KNi2O4 [R-3m] by r2SCAN+U -> max. atomic moment 1.65 μ_B, net magnetization 0.00 T, lowest energy among non-FM spin configurations, referenced to FM -2.1 meV per magnetic atom
YPaAs2 [#141] by r2SCAN meta-GGA (remark: the magnetic order is undecided) -> max. atomic moment 0.69 μ_B, net magnetization 0.11 T, abs((N_↑ − N_↓)/(N_↑ + N_↓)) at E_F 47 %, lowest energy among non-FM spin configurations, referenced to FM 0.0 meV per magnetic atom